- TiMg in Pm-3m: r2SCAN+rVV10 density of states within about 0.2 eV of the Fermi energy 0.727 states/eV per atom, average Fermi velocity 2.421 10⁵ m/s
- ZrNbCN in P4/mmm, +3.6% biaxial strain in the (001) plane, other dimensions held: DFT (LDA) density of states within about 0.2 eV of the Fermi energy 0.386 states/eV per atom, average Fermi velocity 7.487 10⁵ m/s